{"compound": "gaseous SF5⁺", "system": "singlet, cation of: sulfur pentafluoride", "method": "ωB97X-D3(BJ)", "length of the shortest bond between central S and ligand F [Å]": 1.501, "longest center-to-ligand S–F distance [Å]": 1.535, "minimum F-S-F angle [°]": 90, "∠(F–S–F)_max [°]": 180}
{"compound": "gaseous SF3Cl", "system": "name: chlorotrifluorosulfur", "method": "ωB97X-D3(BJ)", "length of the shortest bond between central S and ligand F [Å]": 1.566, "longest center-to-ligand S–F distance [Å]": 1.665, "interatomic distance d(S-Cl) [Å]": 2.006, "Cl-S-F bond angle (min.) [°]": 89, "largest chlorine–sulfur–fluorine bond angle [°]": 104, "minimum F-S-F angle [°]": 87}
{"compound": "gaseous SF6⁻", "system": "doublet, anion of: sulfur hexafluoride", "method": "ωB97X-D3(BJ)", "length of the shortest bond between central S and ligand F [Å]": 1.619, "longest center-to-ligand S–F distance [Å]": 1.917, "minimum F-S-F angle [°]": 88, "∠(F–S–F)_max [°]": 180}